According to r²SCAN, Ru (ruthenium) (space group Fm-3m, no. 225) (constant hydrostatic P = 4 GPa, tension ∥ [100], other σij relaxed, σ and ε referenced to the state under P alone) has a strain perpendicular to both the pulling direction and [010] at 1% axial extension of -0.3 %, a strain perpendicular to both the pulling direction and [010] at 2.5% axial extension of -0.8 % and a strain perpendicular to both the pulling direction and [010] at 5% axial extension of -1.5 %.
At the r²SCAN level, NbAl3 (space group I4/mmm) (D022 structure, in tension along [001], other stresses relaxed) shows a strain perpendicular to both the pulling direction and [100] at 15% axial extension of -1.1 %.